1. Dy₄Ni₂InGe₄ (C2/m): r2SCAN meta-GGA Dy 5d orbital occupancy per atom 2.2, E_F-referenced center of mass of the occupied Dy 5d partial DOS -2.55 eV, Ni 3d orbital occupancy per atom 8.9, E_F-referenced center of mass of the occupied Ni 3d partial DOS -1.96 eV, In 5s orbital occupancy per atom 1.1, E_F-referenced center of mass of the occupied In 5s partial DOS -6.03 eV
2. Mn₃Co₄As (I4/mmm): r2SCAN meta-GGA principal component of the electric field gradient at the cobalt site 1.50 ×10²¹ V/m², Co-site field-gradient asymmetry parameter 1, magnitude of the Co quadrupole coupling constant 15.2 MHz, highest Co NQR frequency 2.91 MHz, principal component of the electric field gradient at the arsenic site 0.81 ×10²¹ V/m², As-site field-gradient asymmetry parameter 0.00